Computed values

At the r²SCAN level, BaSr(SeO3)2 (R-3) (remark: has imaginary modes) shows a most imaginary phonon frequency of -20 cm-1, a highest phonon frequency of 809 cm-1 and a highest longitudinal phonon frequency at gamma of 809 cm-1. According to r²SCAN, Remeika phase Y3Co4Ge13 (remark: has imaginary modes) has a most imaginary phonon frequency of -86 cm-1 and a highest phonon frequency of 283 cm-1. According to r2SCAN+U, paramontroseite VO2 (remark: has imaginary modes) has a most imaginary phonon frequency of -177 cm-1. At the r2SCAN+rVV10 level, TeSe2 (C2/m) (remark: has imaginary modes) shows a most imaginary phonon frequency of -42 cm-1 and a highest phonon frequency of 261 cm-1. According to r²SCAN, LaNb7O19 (P321) (remark: has imaginary modes) has a most imaginary phonon frequency of -48 cm-1 and a highest phonon frequency of 978 cm-1. At the r2SCAN+rVV10 level, Sn5Se5S (C2/m) (remark: has imaginary modes) shows a most imaginary phonon frequency of -77 cm-1 and a highest phonon frequency of 191 cm-1. According to r2SCAN+rVV10, InTeS (P21/c) (remark: has imaginary modes) has a most imaginary phonon frequency of -22 cm-1. At the r²SCAN level, Ag4MnSe4 (I-42m) (remark: has imaginary modes) shows a most imaginary phonon frequency of -37 cm-1. At the r²SCAN level, Ag3MgF7 (C2/m) (remark: has imaginary modes) shows a most imaginary phonon frequency of -64 cm-1, a highest phonon frequency of 508 cm-1 and a highest longitudinal phonon frequency at gamma of 508 cm-1. At the r²SCAN level, Ta2O5 (C2) (remark: has imaginary modes) shows a most imaginary phonon frequency of -147 cm-1, a highest phonon frequency of 843 cm-1 and a highest longitudinal phonon frequency at gamma of 831 cm-1. At the r2SCAN+rVV10 level, Sb2SeS2 (R-3m) (remark: has imaginary modes) shows a most imaginary phonon frequency of -42 cm-1 and a highest phonon frequency of 280 cm-1. According to r2SCAN+U, CuCrF5 (C2/c) (remark: has imaginary modes) has a most imaginary phonon frequency of -56 cm-1, a highest phonon frequency of 737 cm-1 and a highest longitudinal phonon frequency at gamma of 737 cm-1. At the r2SCAN+U level, K3Cr(OH)6 (R-3c) (remark: has imaginary modes) shows a most imaginary phonon frequency of -39 cm-1, a highest phonon frequency of 3792 cm-1 and a highest longitudinal phonon frequency at gamma of 3792 cm-1. According to r²SCAN, TiNb3N4 (Pm-3m) (remark: has imaginary modes) has a most imaginary phonon frequency of -199 cm-1 and a highest phonon frequency of 607 cm-1. According to r²SCAN, SnGeO3 (R-3) (remark: has imaginary modes) has a most imaginary phonon frequency of -31 cm-1 and a highest phonon frequency of 883 cm-1. According to r2SCAN+rVV10, Sr5P3F (P63/mcm) (remark: has imaginary modes) has a most imaginary phonon frequency of -20 cm-1, a highest phonon frequency of 311 cm-1 and a highest longitudinal phonon frequency at gamma of 311 cm-1. At the r2SCAN+rVV10 level, CsPbPS4 (Pnma) (remark: has imaginary modes) shows a most imaginary phonon frequency of -38 cm-1, a highest phonon frequency of 588 cm-1 and a highest longitudinal phonon frequency at gamma of 587 cm-1. At the r²SCAN level, BiPdTeO6 (P-31c) (remark: has imaginary modes) shows a most imaginary phonon frequency of -230 cm-1 and a highest phonon frequency of 691 cm-1. At the r2SCAN+U level, LiCaCoF6 (C2/c) (remark: has imaginary modes) shows a most imaginary phonon frequency of -86 cm-1, a highest phonon frequency of 603 cm-1 and a highest longitudinal phonon frequency at gamma of 603 cm-1. According to r²SCAN, Ca3Ag8 (Im-3m) (remark: has imaginary modes) has a most imaginary phonon frequency of -10 cm-1 and a highest phonon frequency of 185 cm-1. At the r²SCAN level, alpha-WO3 (P4/nmm) (remark: has imaginary modes) shows a most imaginary phonon frequency of -165 cm-1, a highest phonon frequency of 1088 cm-1 and a highest longitudinal phonon frequency at gamma of 1056 cm-1. According to r2SCAN+U, Mg14FeCrO16 (Pmmm) (remark: has imaginary modes) has a most imaginary phonon frequency of -183 cm-1, a highest phonon frequency of 698 cm-1 and a highest longitudinal phonon frequency at gamma of 698 cm-1. According to r²SCAN, VO(PO4) (C2/c) (remark: has imaginary modes) has a most imaginary phonon frequency of -587 cm-1, a highest phonon frequency of 1206 cm-1 and a highest longitudinal phonon frequency at gamma of 1205 cm-1. According to r²SCAN, Sc3IrC4 (Immm) (remark: has imaginary modes) has a most imaginary phonon frequency of -73 cm-1 and a highest phonon frequency of 1088 cm-1. According to r2SCAN+U, ScCrF6 (Fm-3m) (remark: has imaginary modes) has a most imaginary phonon frequency of -42 cm-1, a highest phonon frequency of 703 cm-1 and a highest longitudinal phonon frequency at gamma of 703 cm-1. According to r2SCAN+U, 4H-SrMnO3 (P63/mmc) (remark: has imaginary modes) has a most imaginary phonon frequency of -51 cm-1 and a highest phonon frequency of 829 cm-1. According to r2SCAN+U, TiWO4 (Cmmm) (remark: has imaginary modes) has a most imaginary phonon frequency of -531 cm-1 and a highest phonon frequency of 792 cm-1. At the r²SCAN level, Ba3Ru2TaO9 (P63/mmc) (remark: has imaginary modes) shows a most imaginary phonon frequency of -61 cm-1. At the r2SCAN+U+rVV10 level, dittmarite-type NH4NiPO4·H2O (remark: has imaginary modes) shows a most imaginary phonon frequency of -128 cm-1, a highest phonon frequency of 3588 cm-1 and a highest longitudinal phonon frequency at gamma of 3588 cm-1. At the r2SCAN+U level, dugganite-type Pb3Mn3(TeO6)(PO4)2 (remark: has imaginary modes) shows a most imaginary phonon frequency of -14 cm-1, a highest phonon frequency of 1105 cm-1 and a highest longitudinal phonon frequency at gamma of 1095 cm-1. According to r²SCAN, Sr3Y2O6 (I4/mmm) (remark: has imaginary modes) has a most imaginary phonon frequency of -149 cm-1, a highest phonon frequency of 714 cm-1 and a highest longitudinal phonon frequency at gamma of 700 cm-1. According to r2SCAN+rVV10, CuInHfTe3 (Cmcm) (remark: has imaginary modes) has a most imaginary phonon frequency of -13 cm-1.